Calculated properties

| Compound | Symmetry | Case | Functional | Remark | Result |
|---|---|---|---|---|---|
| uncovered (111) face of platinum | - | surface Pt atom (bonded to H and 9 Pt; level with the adsorbate-free surface's top heavy atom; one of 3 alike) beside the adsorbed product of the step GeH4 → GeH3* + H*, coverage 0.94 per nm² | r2SCAN on r2SCAN+rVV10 geometries | the program warned about the relaxation's electronic state; the product may have lower forms | ground-state QTAIM charge of Pt -0.03 e; Bader charge of Pt with the core hole (hole charge included) 0.03 e |
| added Pt atom in a-Si2N2O | - | charge 0, mean over cells' lowest sites | DFT (r2SCAN) | a learned potential made the glass; the guest binds to a flaw of the glass in some cells | Bader charge on the Pt atom -0.38 e; total magnetisation 0.0 μ_B |
| added Pt atom in a-W50Si20N30 | - | relaxed from the largest voids, mean over sites | DFT (r2SCAN) | a learned potential made the glass | Pt Bader charge at the local minimum -1.11 e; volume enclosed by the zero-flux surfaces around Pt at its equilibrium site 19.5 Å3; magnetic moment of Pt at rest (not at a saddle point) 0 μ_B; shortest Pt–X distance (X = any atom), relaxed geometry 2.34 Å |
| hydroxylated m-ZrO2(-111) at a bridging OH coverage of 4.5 nm⁻² | - | Pt atom (bonded to 8 C) of intact adsorbed Pt(MeCp)Me3, coverage 0.75 per nm² | r2SCAN on r2SCAN+rVV10 geometries | - | ground-state QTAIM charge of Pt 0.49 e; Bader charge of Pt with the core hole (hole charge included) 0.45 e; core-hole-induced increase in the adsorbate's Bader electron count (overestimates CT) 0.09 |
| NbB2 | P6/mmm | Pt hopping between interstitial positions | DFT (r2SCAN) | - | Bader charge on Pt at the saddle point -0.88 e; Pt magnetic moment at the saddle point 0 μ_B; defect relaxation volume in the saddle-point configuration 28.5 Å3; shortest Pt-B interatomic distance at the saddle point 2.04 Å; shortest Pt-Nb interatomic distance at the saddle point 2.28 Å |
| Ti3SiC2 | P63/mmc | Pt-for-C substitution | DFT (r2SCAN) | - | Bader charge on Pt -1.30 e; Pt site moment, m(Pt) 0 μ_B; V_rel 12.2 Å3; shortest Pt-Ti interatomic distance 2.41 Å; shortest Pt-C interatomic distance 2.45 Å; shortest Pt-Si interatomic distance 3.02 Å |
| NbC | Fm-3m | Pt on C's site | DFT (r2SCAN) | - | Bader charge on Pt -1.27 e; Pt site moment, m(Pt) 0 μ_B; V_rel 14.6 Å3; shortest Pt-Nb interatomic distance 2.49 Å; shortest Pt-C interatomic distance 3.19 Å |
| added Pt atom in a-Ta4N | - | relaxed from the largest voids, mean over sites | DFT (r2SCAN) | a learned potential made the glass | Pt Bader charge at the local minimum -1.94 e; volume enclosed by the zero-flux surfaces around Pt at its equilibrium site 21.8 Å3; magnetic moment of Pt at rest (not at a saddle point) 0 μ_B; shortest Pt–X distance (X = any atom), relaxed geometry 2.56 Å |